{"compound": "monoclinic V11Ru", "space_group": "C2/m", "method": "r2SCAN meta-GGA", "DOS near E_F (about ±0.4 eV) [states/eV per atom]": 1.296}